Q: What does DFT (r2SCAN) give for AlMg₁₄Zr [Amm2]?
A: The permittivity at 633 nm (ε1) is -25 and the permittivity at 633 nm (ε2) is 20.

Task: estimate the DFT (r2SCAN) result for Ag₂F₁₁Sr [I4/mcm].
Answer: mean electron mass 1.80 m_e

Q: What does r²SCAN+rVV10 give for BP₂Rb₃ [C2/c]?
A: The energy of formation is -0.54 eV/atom.

Q: What does DFT (r2SCAN) give for Au-197 Moessbauer spectrometry of AuCuSb [F4̄3m]?
A: The quadrupole splitting (Au) is 0.00 mm/s.

Task: estimate the DFT (r2SCAN) result for Ga₂La₂Y [P4/mbm].
Answer: absorption of a small sphere in water (400 to 700 nm) 22 μm²/μm³ and absorption of a small sphere in water (700 to 1350 nm) 5.7 μm²/μm³

Q: What does r²SCAN+U+rVV10 give for K2MoBr4Cl2 [C2/m]?
A: The nearest neighbours (Mo–Cl) is 2.37 Å, the nearest neighbours (Mo–Br) is 2.57 Å and the nearest neighbours (K–Cl) is 3.19 Å.

Task: estimate the DFT (r2SCAN) result for Al₃IrSn₂Y₃ [P6̄2m].
Answer: electrons per atom (filled shells, Sn 5s) 1.2, band centre from the Fermi level (filled shells, Sn 5s) -8.22 eV, electrons per atom (filled shells, Sn 5p) 3.0 and band centre from the Fermi level (filled shells, Sn 5p) -2.91 eV

Task: estimate the DFT (r2SCAN) result for B₂H₈LiRb [Cmc2₁].
Answer: quadrupole coupling size (Li) 0.043 MHz and highest NQR line (Li) 0.025 MHz